Computed values

At the r2SCAN level, an O atom (bonded to 1 In, 1 Ga and 1 Zn; to 2 In, 1 Ga and 1 Zn without the defect; 2.95 Å from the defect) at an O vacancy (charge 0; the missing O was bonded to 1 In and 2 Ga; nearest metals Ga at 1.6 Å, In at 1.7 Å, Ga at 2.5 Å, Zn at 3.0 Å and Ga at 3.5 Å) in amorphous InGaZnO4 of low density (5.53 g/cm³) (remark: such values missed their lab check; a learned potential made the glass) shows a ¹⁷O quadrupolar coupling constant C_Q of 3.66 MHz and an EFG asymmetry parameter η of 0.42.